DFT-r2SCAN gives SrPbZn2F8 (space group I-4) an average QTAIM atomic volume of Sr of 16.0 Å3, an average QTAIM atomic volume of Pb of 19.9 Å3, an average QTAIM atomic volume of Zn of 10.2 Å3 and an average QTAIM atomic volume of F of 14.9 Å3.

r2SCAN+U+rVV10 gives Hg3VS2F6 (space group C2/m) an average QTAIM atomic volume of Hg of 22.3 Å3, an average QTAIM atomic volume of V of 6.5 Å3, an average QTAIM atomic volume of S of 23.9 Å3 and an average QTAIM atomic volume of F of 13.9 Å3.